Calculated properties

DFT (PBEsol) run on Bi2Ni2ScY in P-4m2 finished: transverse wave speed cT in a polycrystalline solid = 2.519 km/s, Debye temperature from elastic constants = 303.3 K
PET-OMAD-S (machine-learned potential) run on In3BN4 in P-43m finished: transverse wave speed cT in a polycrystalline solid = 3.528 km/s, Debye temperature from elastic constants = 505.7 K
DFT (PBEsol) run on ordered YAs0.25P0.75 in Pm-3m finished: transverse wave speed cT in a polycrystalline solid = 3.537 km/s, Debye temperature from elastic constants = 413.3 K
PET-OMAD-S (machine-learned potential) run on Cu3Li in Pm-3m finished: transverse wave speed cT in a polycrystalline solid = 2.403 km/s, Debye temperature from elastic constants = 356.2 K
PET-OMAD-S (machine-learned potential) run on Zr3ScN4 in Pm-3m finished: transverse wave speed cT in a polycrystalline solid = 4.810 km/s, Debye temperature from elastic constants = 700.9 K